DFT results

Q: What does HSE06 with spin–orbit coupling give for n-type conduction in ordered Ba0.5Sr0.5O in P4/mmm, No. 123?
A: The S (300 K, doping 1e+18 cm⁻³) is -506 uV/K, the S (300 K, doping 1e+19 cm⁻³) is -311 uV/K, the S (300 K, doping 1e+20 cm⁻³) is -138 uV/K and the S (300 K, doping 1e+21 cm⁻³) is -35 uV/K.